Simulation summary

[PBE0@PBE] GeO2, (101) slab, ≈7-Å-thick layer: calculated minimum vertical band gap = 3.551 eV
[PBEsol] Sn2Au7RbCs3 (R3m): electronic density of states near the Fermi level (within about 0.4 eV) = 0.261 states/eV per atom, mixing energy relative to Cs4Au7Sn2 and Rb4Au7Sn2 in the R-3m structure = 1.604 meV per atom
[PBEsol] NiSi, (100) film, about 8 Å thick: electronic density of states near the Fermi level (within about 0.2 eV) = 0.561 states/eV per atom
[HSE06] Si2GeSn (R3m), (11-20) surface, 6.1 Å film, hydrogen-capped: calculated energy band gap = 2.14 eV